Calculated properties

compound & space group & theory & remark & formation energy [eV/atom] \\
\hline
Ta3NbC2 & Pm, No. 6 & LDA & doubtful: it includes the strain energy of another functional's geometry & -0.59 \\
CdZn2S2Te & Imm2, No. 44 & LDA & doubtful: it includes the strain energy of another functional's geometry & -0.61 \\